## Na2LiIrBr6 (space group R3)
r2SCAN+rVV10 results
theoretical band gap: 2.32 eV

## CuGe3P4 (space group Pmn2_1)
HSE06 results
theoretical band gap: 0.00 eV

## Li3MoBr8 (space group P2)
HSE06 results
theoretical band gap: 0.00 eV

## Ce2GeCl2 (space group P-3m1)
HSE06 results
theoretical band gap: 0.63 eV

## C10H12N2O3S (space group P-1)
HSE06 results
theoretical band gap: 2.81 eV

## Cs2EuP4O12 (space group I-4)
HSE06 results
theoretical band gap: 3.18 eV

## RbBe2InCl6 (space group C2/c)
r2SCAN+rVV10 results
theoretical band gap: 3.95 eV

## La3Ag2Au4 (space group C2/m)
r2SCAN results
theoretical band gap: 0.00 eV

## Cs2MnI2Cl2 (space group C2/m)
HSE06 results
theoretical band gap: 4.48 eV

## Ni2Mn3O8 (space group C2/m)
HSE06 results
theoretical band gap: 2.85 eV

## AgPdSbS3 (space group P212121)
r2SCAN results
theoretical band gap: 0.94 eV

## CeThPu2N4 (space group P2/m)
HSE06 results
theoretical band gap: 0.00 eV

## LaRu2Ga2 (space group I4/mmm)
r2SCAN results
theoretical band gap: 0.00 eV

## ordered Ga0.6Al0.4 (space group Fdd2)
r2SCAN results
theoretical band gap: 0.00 eV

## ScZrCo2 (space group P4/mmm)
r2SCAN results
theoretical band gap: 0.00 eV

## C9H17NO2 (space group P-1)
r2SCAN+rVV10 results
theoretical band gap: 5.32 eV

## AgAlBr2Cl2 (space group P1)
HSE06 results
theoretical band gap: 4.71 eV

## NiPt5 (space group P4/mmm)
HSE06 results
theoretical band gap: 0.00 eV

## LiNbFeGe (space group F-43m)
HSE06 results
theoretical band gap: 1.24 eV

## Pa4AmO10 (space group R-3m)
HSE06 results
theoretical band gap: 0.00 eV

## Mo4O11 (space group P1)
HSE06 results
theoretical band gap: 0.60 eV

## ZnGeP2 (space group P-4m2)
HSE06 results
theoretical band gap: 0.93 eV
expt.: ZnGeP2 (I-42d): band gap = 2.2 eV

## Fe2NiAu (space group P4mm)
r2SCAN results
theoretical band gap: 0.00 eV

## NdAuGe (space group P63mc)
HSE06 results
remark: 4f levels left out
theoretical band gap: 0.00 eV

## C10H10ClNO4 (space group P2_1/m)
HSE06 results
theoretical band gap: 3.98 eV

## BaSiB2Se6 (space group P1)
HSE06 results
theoretical band gap: 3.11 eV

## AgSc(SeO3)2 (space group Pnma)
HSE06 results
theoretical band gap: 5.21 eV

## Ca3Rh4Ge4 (space group I-43m)
r2SCAN results
theoretical band gap: 0.00 eV

## Pd6As2Se (space group C2/m)
HSE06 results
theoretical band gap: 0.00 eV

## Nb3SeBr7 (space group P3m1)
HSE06 results
theoretical band gap: 1.56 eV

## Ti2Ni2SnSb (space group I-42d)
HSE06 results
theoretical band gap: 0.00 eV

## RbScHBP2O9 (space group P-1)
r2SCAN results
theoretical band gap: 5.55 eV